According to r²SCAN, In2Sb2Se3Te3 (#44) (remark: doubtful) has a density of states within about 0.2 eV of the Fermi level of 0.350 states/eV per atom.